DFT-r2SCAN run on wolframite InNbO4, -0.8% [100] uniaxial strain (remark: doubtful) finished: effective mass of electrons = 1.18 m_e
DFT-HSE06 run on B2CO (I-42d) finished: effective mass of electrons = 0.42 m_e
DFT-PBEsol run on MgCd2Zn2O5 (Cc) finished: effective mass of electrons = 0.11 m_e
DFT-HSE06 run on Cd3HgSe4 (Pmm2) finished: effective mass of electrons = 0.09 m_e
rev-vdW-DF2 run on Ge3SiC4 (P-6m2) finished: effective mass of electrons = 0.36 m_e
revTPSS run on SiI3At (Pmn21) finished: effective mass of electrons = 1.83 m_e
DFT-r2SCAN run on Ba2LaTaO6 (C2/m) (remark: doubtful) finished: effective mass of electrons = 0.76 m_e
DFT-PBEsol run on CdBe4S2Se3 (I-4m2) finished: effective mass of electrons = 0.34 m_e
rVV10 run on C6Br6 (P2_1/c) finished: effective mass of electrons = 0.54 m_e
DFT-r2SCAN run on SrMgTi2N4 (P4mm) (remark: doubtful) finished: effective mass of electrons = 0.32 m_e
DFT-PBEsol run on Ge3SeTe2 (P-3m1) (remark: doubtful: the gap is so narrow that the bands may be inverted) finished: effective mass of electrons = 0.03 m_e
DFT (LDA) run on CaGeS2O8 (R-3m) (remark: doubtful) finished: effective mass of electrons = 1.36 m_e
DFT-r2SCAN run on GdSiO (C2/m) (remark: doubtful) finished: effective mass of electrons = 0.32 m_e
DFT-HSE06 run on Ge3SnSeTe3 (R3m) finished: effective mass of electrons = 0.21 m_e
HSE06+D3(BJ) run on AtIBr2 (Cmc2_1) (remark: doubtful: this method may have relaxed the cell to another structure than the given one) finished: effective mass of electrons = 0.52 m_e
DFT-PBEsol run on Pb3Te2Br2 (C2/m) finished: effective mass of electrons = 0.22 m_e
DFT-PBEsol run on MgAl2Se2S2 (C2) finished: effective mass of electrons = 0.22 m_e
DFT-HSE06 run on Ga6NP4As (P3m1) (remark: doubtful: the gap is so narrow that the bands may be inverted) finished: effective mass of electrons = 0.10 m_e
sX-LDA run on HfSi3C4 (Amm2) finished: effective mass of electrons = 0.41 m_e
DFT (LDA) run on PbMg5Se4Te2 (P3m1) finished: effective mass of electrons = 0.89 m_e
rev-vdW-DF2 run on ScBr2I (C2/m) finished: effective mass of electrons = 1.17 m_e
PBEsol+D3(BJ) run on wurtzite GaAs (P63mc), +5.4% shear strain between [0001] and [1-100] finished: effective mass of electrons = 0.04 m_e [observed: unstrained GaAs (phase not stated): electron mass = 0.067 m_e (Γ minimum)]
rSCAN run on Sr2Ca2Sb2Se (I4/mmm) finished: effective mass of electrons = 0.29 m_e
DFT-r2SCAN run on PbMgAsO4F (C2/c), lattice parameters set to CaMgAsO4F values (remark: doubtful) finished: effective mass of electrons = 0.98 m_e